{"compound": "gaseous Zr(GeH3)Cl3", "system": "name: trichloro(germyl)zirconium", "method": "ωB97X-D3(BJ)", "zero-point energy [eV]": 0.726, "lowest harmonic wavenumber [cm-1]": 59, "highest harmonic wavenumber [cm-1]": 2156}
{"compound": "zinc blende Si0.5Ge0.5", "system": "gallium incorporated on the silicon sublattice next to the hydrogen interstitial, an ordered alloy, charge 0, atom: Ga with 1 H at 1.70 Å and 3 Ge at 2.39 to 2.41 Å, part of the defect", "method": "HSE06 ΔSCF on r2SCAN geometries", "remark": "such values missed their lab check, which had only other elements; one k-point can split like atoms by about 0.3 eV", "core-level Ga 2p binding-energy shift (relative to Ga on Si's site at charge -1) [eV]": 0.86}
{"compound": "the gas-phase ion-pair formation e⁻ + CoI3 → CoI2⁺ + I⁻ + e⁻", "method": "r2SCAN-D4//ωB97X-D3(BJ)", "remark": "not checked against measurements; a ground state's spin is unsure", "thermochemical threshold energy at 0 K [eV]": 7.41}
{"compound": "non-crystalline Si3N4 with 4.3 surface NH2 and 4.3 surface NH per square nanometer", "system": "reaction [C2H3O2]* + MoOF4 → F* + [C2H3O2]MoOF3 at a full inhibitor layer of acetic acid (bound by AcOH + NH2* → C2H3O2* + NH3; 4.3 per nm²), A = 1.16 nm², P = 10 Pa", "method": "transition-state theory on r2SCAN+rVV10", "remark": "not checked against measurements; a higher saddle may lie on the way; an unconfirmed saddle; its edge-sharing tetrahedra may be unusually reactive; its electronic state is in doubt; one patch of a glass that a learned potential made; the by-product is still bonded; the slab has a lower form; with estimated vibrations", "log10 of the net rate per site in s⁻¹, ignoring competing reactions (250 °C)": -6.0, "log10 of the net rate per site in s⁻¹, ignoring competing reactions (400 °C)": -4.3, "log10 of the net rate per site in s⁻¹, ignoring competing reactions (550 °C)": -3.2}
{"compound": "a free-standing (110) film of 3 cation layers cut from polar orthorhombic (Pmn21) HfO2", "system": "indexed on a 3.4 × 5.1 × 3.8 Å cell, bare", "method": "HSE06 on r2SCAN+rVV10 geometries", "remark": "not checked against measurements; the k-mesh can miss a band edge", "ionisation energy (mean of both faces) [eV]": 7.48, "electron affinity (mean of both faces) [eV]": 2.29, "calculated band gap (counting any surface states) [eV]": 5.18}
{"compound": "amorphous SiO2 of ordinary density, built by bond switching", "system": "one triplet O2 molecule, at one cell's lowest site, centred 3.25 Å from the nearest atom of the undisturbed glass, closest contact O to O 3.19 Å, at rest", "method": "r2SCAN+rVV10", "remark": "the glass is a bond-switching model; the search can miss sites where the gas takes an electron or reacts", "Bader charge of the molecule [e]": -0.01, "share of the free molecule's spin that stays on it": 1, "bond length in the molecule [Å]": 1.225, "largest displacement of an atom of the glass [Å]": 0.02, "strain energy of the glass [eV]": 0.00}
{"compound": "the reaction Ti(N(CH3)2)2(Cp)* → Ti(N(CH3)2)(Cp)* + N(CH3)2* on N/Ti-terminated TiN(100)", "method": "optB88-vdW//rev-vdW-DF2", "remark": "this method puts whole depositions too far uphill", "reaction energy (each species adsorbed separately) [eV]": 0.53}
{"compound": "germanium", "system": "aluminum interstitial, defect charge +1, carrier-phonon scattering not included", "method": "r2SCAN + T-matrix and Boltzmann transport", "remark": "this method missed its lab check on dopants that give free carriers", "lattice thermal conductivity at 300 K (1e17 defects/cm³) [W/(m K)]": 60.3, "lattice thermal conductivity at 300 K (1e18 defects/cm³) [W/(m K)]": 59.8, "lattice thermal conductivity at 300 K (1e19 defects/cm³) [W/(m K)]": 55.8, "lattice thermal conductivity at 300 K (1e20 defects/cm³) [W/(m K)]": 40.1, "lattice thermal conductivity at 300 K (1e21 defects/cm³) [W/(m K)]": 19.7}
{"compound": "Si(OEt)4 adsorbed on fluorinated wurtzite ZnO(10-10), with 11.9 F per nm²", "system": "coverage 0.50 per nm², intact", "method": "r2SCAN+rVV10", "remark": "not checked against measurements; the surface is metastable, as it has a lower form; a bond of the surface opens", "adsorption energy (negative if bound) [eV]": -1.98}
{"compound": "P42/nmc tetragonal HfO2, Sr on 6.25% of cation sites, compensating O vacancies on 3.12% of O sites", "system": "on a (111) polar-phase template at +2% epitaxial strain, in its own energetically favored orientation, one Hf30Sr2O62 quasirandom configuration", "method": "PBEsol", "remark": "not checked against measurements; the tetragonal cell is distorted, and is tetragonal only on average", "mean optical permittivity": 4.99}
{"compound": "2H-molybdenum diselenide", "system": "tin incorporated on the selenium sublattice", "method": "DD-RSH-CAM", "distance from the Sn atom to its nearest neighbour, Mo (charge 0) [Å]": 2.90, "displacement of the Sn atom from the lattice site (charge 0) [Å]": 0.51, "distance from the Sn atom to its nearest neighbour, Mo (charge -1) [Å]": 2.84, "displacement of the Sn atom from the lattice site (charge -1) [Å]": 0.44}
{"compound": "BCl3 adsorbed on AlN(0001), with NH2 on three in four of the top Al atoms and NH3 on the rest", "system": "coverage 1.00 per nm², intact", "method": "rev-vdW-DF2//r2SCAN+rVV10", "remark": "not checked against measurements; the slab has an unscreened polarization field", "adsorption energy (negative if bound) [eV]": -0.80}
{"compound": "uncharged 180° domain wall in a CuInP2S6-type monolayer of CuInP2Se6", "system": "started between two rows of mobile ions, two walls per 4 cells", "method": "LDA", "remark": "not checked against measurements; the wall may be at a saddle, and functionals differ widely", "wall energy (negative if stripes are preferred) [meV/Å]": -12.46, "wall width (from the steepest gradient between rows) [Å]": 6.9, "peak polar displacement between the walls as a share of the uniform layer's": 1.05}
{"compound": "amorphous Ga-Zn-O with Ga:Zn = 5:1", "system": "Ga atom (neighbours O at 1.84, 1.86, 1.87 and 1.95 Å; nearest metal Ga at 2.96 Å; 3.73 Å from the defect) at an O vacancy (charge +1; the missing O was bonded to 3 Ga; nearest metals Ga at 1.7 Å, Ga at 1.8 Å, Ga at 2.3 Å, Ga at 3.4 Å and Ga at 3.4 Å)", "method": "r²SCAN", "remark": "not checked against measurements; a learned potential made the glass; this method's Ga and In couplings were 30 to 70% too small in two measured radicals; the isotropic part lacks core polarization; this form is never the stable one in HSE06", "isotropic ⁶⁹Ga hyperfine coupling [MHz]": 43.4, "principal ⁶⁹Ga hyperfine value (smallest in size) [MHz]": 41.1, "principal ⁶⁹Ga hyperfine value (middle in size) [MHz]": 41.6, "principal ⁶⁹Ga hyperfine value (largest in size) [MHz]": 47.6}
{"compound": "Ru(0001) precovered with one monolayer of H in threefold fcc hollows", "system": "reaction SiMe3(NMe2) → SiMe3* + NMe2* (SiMe3(NMe2) = (dimethylamino)trimethylsilane), A = 1.01 nm², P = 10 Pa", "method": "transition-state theory on rev-vdW-DF2//r2SCAN+rVV10", "remark": "this method missed its lab check on sticking probabilities; another reaction may be faster; with estimated vibrations", "log10 of the rate constant of the reaction from the adsorbed state in s⁻¹ (250 °C)": -9.9}
{"compound": "gallium phosphide", "system": "chromium interstitial", "method": "r²SCAN", "remark": "a lower state may be missing", "unpaired electrons (charge +2)": 4, "unpaired electrons (charge +1)": 5, "unpaired electrons (charge 0)": 4, "unpaired electrons (charge -1)": 3, "local moment on the Cr atom (charge +2, in its PAW sphere) [μB]": 3.21, "local moment on the Cr atom (charge +1, in its PAW sphere) [μB]": 3.44}